First-principles data

Q: What does HSE06 give for Na on Zn's site in MgZn7Se8 in F-43m (an ordered alloy, on the 24g site with 4 Se neighbours at a mean 2.46 Å) (remark: a lower state may be missing; a further charge may be stable; not checked against measurements)?
A: The highest stable charge is 0.00 e and the lowest stable charge is -1 e.

Task: estimate the DD-RSH-CAM result for an interstitial B atom (B_i) in cubic gallium aluminum arsenide Ga7AlAs8 in No. 216 (atomically ordered alloy) (remark: a lower state may be missing; a charge may not be stable; the guest may have taken a host atom's site; this method missed its lab check).
Answer: highest stable charge 3 e

Q: What does r²SCAN with HSE06 band edges give for an interstitial B atom (B_i) in cubic gallium aluminum phosphide Ga3AlP4 in No. 215 (atomically ordered alloy) (remark: a lower state may be missing; a charge may not be stable; a further charge may be stable)?
A: The highest stable charge is 3 e.

Task: estimate the HSE06 result for interstitial Cr in galena (PbS) in Fm-3m (remark: a lower state may be missing; a further charge may be stable; this method missed its lab check).
Answer: highest stable charge 2 e and lowest stable charge 0.00 e

Task: estimate the DD-RSH-CAM result for F on Sb's site in Al8SbAs7 in F-43m (an ordered alloy) (remark: a further charge may be stable).
Answer: highest stable charge 2 e and lowest stable charge 0.00 e

Task: estimate the DD-RSH-CAM result for an Ag dopant on a Zn site (AgZn) in cubic Zn4SeS3 in No. 215 (atomically ordered alloy) (remark: a charge may not be stable; a further charge may be stable; a lower state may be missing; this method missed its lab check).
Answer: highest stable charge 1 e and lowest stable charge -1 e

Task: estimate the DD-RSH-CAM result for a Pd dopant on a W site (PdW) in monoclinic tungsten oxide WO3 in No. 14 (remark: the carriers may be the host's own; a charge may not be stable).
Answer: highest stable charge 2 e

Q: What does r²SCAN with HSE06 band edges give for Mg on Ga's site in β-Ga2O3 in C2/m (on the 4i site with 6 O neighbours at a mean 2.00 Å) (remark: this method missed its lab check)?
A: The highest stable charge is 1 e.